Crystal & Case & Theory & Remark & Total electron-impact ionization cross section Q$_{ion}$(10 eV) [Å²] & Total electron-impact ionization cross section Q$_{ion}$(12 eV) [Å²] & Total electron-impact ionization cross section Q$_{ion}$(15 eV) [Å²] & Total electron-impact ionization cross section Q$_{ion}$(20 eV) [Å²] & Total electron-impact ionization cross section Q$_{ion}$(30 eV) [Å²] & Total electron-impact ionization cross section Q$_{ion}$(50 eV) [Å²] \\
\hline
gaseous MgMe2 & name: dimethylmagnesium & binary-encounter-Bethe (BEB) theory on Hartree-Fock orbitals with an ωB97M-V threshold & not checked against measurements & 0.259 & 0.868 & 2.11 & 4.52 & 7.41 & 9.36 \\
gaseous YMeCl2 & name: dichloro(methyl)yttrium & binary-encounter-Bethe (BEB) theory on Hartree-Fock orbitals with an ωB97M-V threshold & not checked against measurements; Hartree-Fock's electronic state may differ from DFT's & 0.0605 & 0.376 & 2.19 & 5.70 & 9.87 & 13.1 \\
gaseous Se(SH)2 & name: bis(sulfanyl)selenium & binary-encounter-Bethe (BEB) theory on Hartree-Fock orbitals with an ωB97M-V threshold & not checked against measurements & 0.133 & 1.11 & 2.88 & 5.92 & 9.50 & 11.9 \\
gaseous LaHCl2 & name: dichlorohydridolanthanum & binary-encounter-Bethe (BEB) theory on Hartree-Fock orbitals with an ωB97M-V threshold & not checked against measurements; Hartree-Fock's electronic state may differ from DFT's & 0.0821 & 0.530 & 2.65 & 5.77 & 9.22 & 11.9 \\
gaseous Ga(NH2)3 & name: triamidogallium & binary-encounter-Bethe (BEB) theory on Hartree-Fock orbitals with an ωB97M-V threshold & not checked against measurements & 0.0944 & 0.591 & 1.64 & 3.70 & 6.80 & 9.57 \\
gaseous WCl2Br3 & name: tribromodichlorotungsten & binary-encounter-Bethe (BEB) theory on Hartree-Fock orbitals with an ωB97M-V threshold & not checked against measurements; its ionization threshold is unsure; Hartree-Fock's electronic state may differ from DFT's & 0.255 & 0.853 & 3.41 & 8.90 & 15.7 & 20.7 \\
gaseous ZrCl3(SMe) & name: trichloro(methanethiolato)zirconium & binary-encounter-Bethe (BEB) theory on Hartree-Fock orbitals with an ωB97M-V threshold & not checked against measurements; Hartree-Fock's electronic state may differ from DFT's & 0.0326 & 0.424 & 2.23 & 6.87 & 12.9 & 17.7 \\
gaseous 1,3-C4H6 & name: 1,3-butadiene & binary-encounter-Bethe (BEB) theory on Hartree-Fock orbitals with an ωB97M-V threshold & not checked against measurements & 0.190 & 0.567 & 1.43 & 3.35 & 6.36 & 8.91 \\
gaseous PH2(NEtMe) & name: (ethylmethylamino)phosphine & binary-encounter-Bethe (BEB) theory on Hartree-Fock orbitals with an ωB97M-V threshold & not checked against measurements & 0.297 & 0.978 & 2.21 & 5.31 & 9.98 & 13.8 \\
gaseous RhCl(CO)2 & name: dicarbonylchlororhodium & binary-encounter-Bethe (BEB) theory on Hartree-Fock orbitals with an ωB97M-V threshold & not checked against measurements; Hartree-Fock's electronic state may differ from DFT's & 0.0652 & 0.508 & 1.79 & 4.06 & 8.00 & 11.6 \\
gaseous AlOBr & name: bromooxoaluminium & binary-encounter-Bethe (BEB) theory on Hartree-Fock orbitals with an ωB97M-V threshold & not checked against measurements & 0.00339 & 0.408 & 1.47 & 3.54 & 6.06 & 7.97 \\
gaseous GeCl3(SMe) & name: trichloro(methanethiolato)germane & binary-encounter-Bethe (BEB) theory on Hartree-Fock orbitals with an ωB97M-V threshold & not checked against measurements & 0.0295 & 0.388 & 2.06 & 6.33 & 12.2 & 16.9 \\
gaseous Zn(OH) & name: hydroxozinc & binary-encounter-Bethe (BEB) theory on Hartree-Fock orbitals with an ωB97M-V threshold & not checked against measurements & 0.161 & 0.404 & 0.988 & 1.91 & 3.23 & 4.43 \\
gaseous IrS2 & name: iridium disulfide & binary-encounter-Bethe (BEB) theory on Hartree-Fock orbitals with an ωB97M-V threshold & not checked against measurements; Hartree-Fock's electronic state may differ from DFT's; spin-contaminated & 0.0903 & 0.784 & 2.46 & 5.38 & 8.96 & 11.6 \\
gaseous PH2(iPr) & name: isopropylphosphine & binary-encounter-Bethe (BEB) theory on Hartree-Fock orbitals with an ωB97M-V threshold & not checked against measurements & 0.139 & 0.568 & 1.74 & 4.58 & 8.66 & 11.8 \\
gaseous TiCl2(OtBu) & name: (tert-butoxo)dichlorotitanium & binary-encounter-Bethe (BEB) theory on Hartree-Fock orbitals with an ωB97M-V threshold & not checked against measurements; Hartree-Fock's electronic state may differ from DFT's & 0.316 & 0.701 & 2.47 & 7.16 & 13.9 & 19.6 \\
gaseous InH3(SMe2) & name: (dimethyl sulfide)trihydridoindium & binary-encounter-Bethe (BEB) theory on Hartree-Fock orbitals with an ωB97M-V threshold & not checked against measurements & 0.134 & 1.14 & 2.83 & 6.03 & 10.4 & 14.0 \\
gaseous SnOI & name: iodooxotin & binary-encounter-Bethe (BEB) theory on Hartree-Fock orbitals with an ωB97M-V threshold & not checked against measurements & 0.105 & 1.15 & 2.99 & 5.54 & 8.44 & 10.2 \\
gaseous CoF(CO)3 & name: tricarbonylfluorocobalt & binary-encounter-Bethe (BEB) theory on Hartree-Fock orbitals with an ωB97M-V threshold & not checked against measurements; Hartree-Fock's electronic state may differ from DFT's; a ground state's spin is unsure & 0.0870 & 0.225 & 0.474 & 1.56 & 4.74 & 8.30 \\
gaseous SiMeI3 & name: triiodo(methyl)silane & binary-encounter-Bethe (BEB) theory on Hartree-Fock orbitals with an ωB97M-V threshold & not checked against measurements & 0.145 & 1.87 & 5.54 & 10.9 & 17.0 & 20.7 \\
gaseous Hf(tBu)Cl3 & name: (tert-butyl)trichlorohafnium & binary-encounter-Bethe (BEB) theory on Hartree-Fock orbitals with an ωB97M-V threshold & not checked against measurements; Hartree-Fock's electronic state may differ from DFT's & 0.161 & 0.490 & 2.24 & 7.73 & 15.3 & 21.6 \\
gaseous AlBr3(PMe3) & name: tribromo(trimethylphosphine)aluminium & binary-encounter-Bethe (BEB) theory on Hartree-Fock orbitals with an ωB97M-V threshold & not checked against measurements & 0.128 & 1.44 & 5.01 & 11.3 & 19.6 & 25.5 \\
gaseous IrI(CO)3 & name: tricarbonyliodoiridium & binary-encounter-Bethe (BEB) theory on Hartree-Fock orbitals with an ωB97M-V threshold & not checked against measurements; Hartree-Fock's electronic state may differ from DFT's & 0.461 & 1.59 & 3.83 & 6.96 & 12.2 & 16.5 \\
gaseous BCl2(SMe) & name: dichloro(methanethiolato)borane & binary-encounter-Bethe (BEB) theory on Hartree-Fock orbitals with an ωB97M-V threshold & not checked against measurements & 0.0189 & 0.370 & 1.74 & 4.95 & 9.49 & 13.1 \\